Calculated properties

Task: estimate the r²SCAN result for Zn₉Au₂Mg₃ (Immm).
Answer: field gradient Vzz (Au) 17.2 ×10²¹ V/m², field gradient's asymmetry (Au) 0.36, quadrupole coupling size (Au) 228 MHz and highest NQR line (Au) 116 MHz

Q: What does r²SCAN give for Ir₃MnSc₂Si₄ (P-4m2)?
A: The field gradient Vzz (Mn) is 1.74 ×10²¹ V/m².

Task: estimate the r²SCAN result for AlZnAu₂Sr (I-4m2).
Answer: field gradient Vzz (Au) 9.37 ×10²¹ V/m² and field gradient's asymmetry (Au) 0.36

Task: estimate the r²SCAN result for PtPdNiCo (I-4m2).
Answer: field gradient Vzz (Pt) 5.74 ×10²¹ V/m² and field gradient's asymmetry (Pt) 0.00

Q: What does r²SCAN give for Ir₂SrSiAs (I4mm)?
A: The field gradient Vzz (Ir) is 5.92 ×10²¹ V/m² and the field gradient's asymmetry (Ir) is 0.17.

Q: What does r2SCAN+U+rVV10 give for Au₂MnBr₆ (C2/c)?
A: The field gradient Vzz (Au) is 16.0 ×10²¹ V/m² and the field gradient's asymmetry (Au) is 0.69.

Q: What does r²SCAN give for Al₃IrSc₃Ge₂ (P-62m)?
A: The field gradient Vzz (Ir) is -1.50 ×10²¹ V/m² and the field gradient's asymmetry (Ir) is 0.00.

Q: What does r²SCAN give for Ga₂Cu₂PtLa (Cmmm)?
A: The field gradient Vzz (La) is 2.83 ×10²¹ V/m², the field gradient Vzz (Pt) is 4.59 ×10²¹ V/m² and the field gradient's asymmetry (Pt) is 0.80.

Task: estimate the r²SCAN result for Hf2RuAu6 (C2/m).
Answer: field gradient Vzz (Hf) 3.42 ×10²¹ V/m², quadrupole coupling size (Hf) 279 MHz and highest NQR line (Hf) 54.5 MHz

Task: estimate the r²SCAN result for PtMgGe (Pnma).
Answer: field gradient Vzz (Pt) 19.7 ×10²¹ V/m² and field gradient's asymmetry (Pt) 0.35

Task: estimate the r²SCAN result for Ag₂FeY₈ (C2/m).
Answer: field gradient Vzz (Fe) -8.17 ×10²¹ V/m², field gradient's asymmetry (Fe) 0.30, field gradient Vzz (Ag) -9.34 ×10²¹ V/m² and field gradient's asymmetry (Ag) 0.42

Q: What does r²SCAN give for AlPtIrMn (I-4m2)?
A: The field gradient Vzz (Ir) is 15.8 ×10²¹ V/m² and the field gradient's asymmetry (Ir) is 0.00.

Task: estimate the r²SCAN result for Sn₂AuBa (C2/c).
Answer: field gradient Vzz (Au) 10.8 ×10²¹ V/m² and field gradient's asymmetry (Au) 0.54

Task: estimate the r²SCAN result for NbRhPdAu (I-4m2).
Answer: field gradient Vzz (Au) -13.7 ×10²¹ V/m² and field gradient's asymmetry (Au) 0.00

Task: estimate the r²SCAN result for AuAg₂ (C2/m).
Answer: field gradient Vzz (Au) 5.61 ×10²¹ V/m², field gradient's asymmetry (Au) 0.85, quadrupole coupling size (Au) 74.2 MHz and highest NQR line (Au) 41.4 MHz

Q: What does r²SCAN give for Zn₃AuBa₂ (Fmmm)?
A: The field gradient Vzz (Au) is 30.0 ×10²¹ V/m², the field gradient's asymmetry (Au) is 0.09, the quadrupole coupling size (Au) is 396 MHz and the highest NQR line (Au) is 198 MHz.